With r²SCAN+U, we obtain for NiTc2O8 [P-3c1] an enthalpy of formation of -1.56 eV atom⁻¹.